According to r2SCAN+rVV10, antipolar orthorhombic (Pbca) ZrO2 doped with 3.12 cat.% Ca, charge-compensated by oxygen vacancies on 1.56% of the O sites (unstressed, disorder represented by a single Zr31CaO63 quasirandom cell) has a volume per cation site of 33.84 Å³.